DFT results

Within r2SCAN, an O atom (bonded to 3 In and 1 Ga; 3.40 Å from the defect) at interstitial H (charge -1; as a hydroxyl; nearest metals Ga at 2.5 Å, Ga at 2.6 Å, Ga at 2.6 Å, In at 2.8 Å and In at 2.8 Å) in non-crystalline In–Ga–Zn oxide with [In]:[Ga]:[Zn] = 3:2:1 (remark: such values missed their lab check; a learned potential made the glass; it may ionize in a larger cell; metals trap two of the electrons, and in HSE06 such forms are almost never as stable as charge +1; includes a lasting rearrangement of the glass; the sign means little, as η is near 1) is found to have a NQCC C_Q for ¹⁷O of 2.13 MHz and an EFG asymmetry parameter η of 0.95.
An O atom (bonded to 3 Ga; 2.61 Å from the defect) at an O vacancy holding two H (charge +2; as one H on metal and a hydroxyl; the missing O was bonded to 3 Ga; nearest metals Ga at 1.7 Å, Ga at 2.1 Å, Ga at 2.9 Å, Ga at 3.3 Å and Ga at 3.4 Å) in amorphous Ga₂O₃ (a-Ga₂O₃) was studied in LAK on r²SCAN geometries (remark: such values missed their lab check; a learned potential made the glass), where its NQCC C_Q for ¹⁷O equals 5.41 MHz.
Within r2SCAN, an O atom (bonded to 3 In and 1 Zn; 3.78 Å from the defect) at an O vacancy holding two H (charge +2; as one H on metal and a hydroxyl; the missing O was bonded to 4 In; nearest metals In at 2.1 Å, In at 2.3 Å, In at 2.3 Å, In at 2.7 Å and Zn at 3.7 Å) in indium zinc oxide (amorphous, 2 In per 1 Zn) (remark: such values missed their lab check; a learned potential made the glass) is found to have a NQCC C_Q for ¹⁷O of 2.16 MHz and an EFG asymmetry parameter η of 0.82.
Within LAK on r²SCAN geometries, an O atom (bonded to 4 Zn; 3.40 Å from the defect) at an O vacancy holding one H (charge +1; as H on metal; the missing O was bonded to 2 In and 2 Zn; nearest metals Zn at 1.9 Å, In at 2.1 Å, In at 2.2 Å, Zn at 2.7 Å and Zn at 3.4 Å) in indium zinc oxide (amorphous, 1 In per 2 Zn) (remark: such values missed their lab check; a learned potential made the glass; includes a lasting rearrangement of the glass) is found to have a NQCC C_Q for ¹⁷O of -3.19 MHz.
An O atom (neighbours Ga at 1.92 Å (which has 5 O), Ga at 1.95 Å (3 O), Zn at 2.04 Å (4 O), Ga at 2.14 Å (6 O); 2.47 Å from the defect) at an O vacancy holding two H (charge 0; as two H on metals; the missing O was bonded to 1 In, 1 Ga and 1 Zn; nearest metals Ga at 1.7 Å, Zn at 2.1 Å, In at 2.3 Å, Ga at 3.3 Å and Ga at 3.7 Å) in non-crystalline In–Ga–Zn oxide with [In]:[Ga]:[Zn] = 1:4:1 was studied in HSE06 on r²SCAN geometries (remark: such values missed their lab check; a learned potential made the glass), where its NQCC C_Q for ¹⁷O equals -2.40 MHz and its EFG asymmetry parameter η equals 0.67.
An O atom (bonded to 3 Ga; 2.48 Å from the defect) at interstitial H (charge -1; as H on metal; nearest metals Ga at 1.6 Å, Ga at 1.9 Å, Ga at 2.6 Å, Ga at 2.9 Å and Ga at 3.0 Å) in indium gallium oxide (amorphous, 1 In per 5 Ga) was studied in r2SCAN (remark: such values missed their lab check; a learned potential made the glass; usually not the lowest form at this charge), where its NQCC C_Q for ¹⁷O equals 5.85 MHz and its EFG asymmetry parameter η equals 0.71.
Within HSE06 on r²SCAN geometries, an O atom (bonded to 1 Ga and 2 Zn; to 1 Ga and 3 Zn without the defect; 1.42 Å from the defect) at interstitial H (charge -1; as a hydroxyl; nearest metals Zn at 2.2 Å, Zn at 2.4 Å, Zn at 2.4 Å, Zn at 2.5 Å and Zn at 2.6 Å) in gallium zinc oxide (amorphous, 1 Ga per 2 Zn) (remark: such values missed their lab check; a learned potential made the glass; metals trap two of the electrons, and in HSE06 such forms are almost never as stable as charge +1; includes a lasting rearrangement of the glass; the sign means little, as η is near 1) is found to have a NQCC C_Q for ¹⁷O of -3.94 MHz.
Within HSE06 on r²SCAN geometries, an O atom (bonded to 1 In and 2 Ga; 2.84 Å from the defect) at interstitial H (charge -1; as H on metal; nearest metals In at 1.8 Å, In at 2.0 Å, In at 3.0 Å, In at 3.4 Å and Ga at 3.5 Å) in indium gallium oxide (amorphous, 2 In per 1 Ga) (remark: such values missed their lab check; a learned potential made the glass; usually not the lowest form at this charge; includes a lasting rearrangement of the glass) is found to have a NQCC C_Q for ¹⁷O of 5.12 MHz.
Within HSE06 on r²SCAN geometries, an O atom (bonded to 2 Ga and 1 Zn; 3.08 Å from the defect) at interstitial H (charge -1; as a hydroxyl; nearest metals Ga at 2.4 Å, Zn at 2.7 Å, Ga at 2.7 Å, Ga at 3.0 Å and Zn at 3.1 Å) in gallium zinc oxide (amorphous, 2 Ga per 1 Zn) (remark: such values missed their lab check; a learned potential made the glass; metals trap two of the electrons) is found to have a NQCC C_Q for ¹⁷O of 5.17 MHz.
Within LAK on r²SCAN geometries, an O atom (bonded to 2 In and 2 Ga; 3.88 Å from the defect) at interstitial H (charge -1; as a hydroxyl; nearest metals Ga at 2.5 Å, In at 2.7 Å, Ga at 3.1 Å, In at 3.2 Å and Ga at 3.2 Å) in indium gallium oxide (amorphous, 1 In per 2 Ga) (remark: such values missed their lab check; a learned potential made the glass; the structure isn't a minimum in HSE06; metals trap two of the electrons, and in HSE06 such forms are almost never as stable as charge +1; includes a lasting rearrangement of the glass) is found to have a NQCC C_Q for ¹⁷O of -1.96 MHz.
Within HSE06 on r²SCAN geometries, an O atom (bonded to 4 In; to 3 In without the defect; 3.90 Å from the defect) at an O vacancy with one H 2.2 Å away (charge -1; as H on metal; the missing O was bonded to 2 In and 2 Ga; the metals nearest to the vacant site are In at 1.5 Å, Zn at 1.7 Å, In at 2.3 Å, Ga at 2.8 Å and Ga at 3.7 Å) in amorphous In-Ga-Zn oxide (In:Ga:Zn = 4:2:3) (remark: such values missed their lab check; a learned potential made the glass; metals trap two of the electrons, and in HSE06 such forms are almost never as stable as charge +1; the sign means little, as η is near 1) is found to have a NQCC C_Q for ¹⁷O of 2.74 MHz.
Within LAK on r²SCAN geometries, an O atom (bonded to 3 In and 1 Zn at 2.01 to 2.24 Å) in non-crystalline In–Ga–Zn oxide with [In]:[Ga]:[Zn] = 2:1:2 (non-defective cell, melt-quench realization 6) (remark: such values missed their lab check; a learned potential made the glass; the sign means little, as η is near 1) is found to have a NQCC C_Q for ¹⁷O of -2.19 MHz.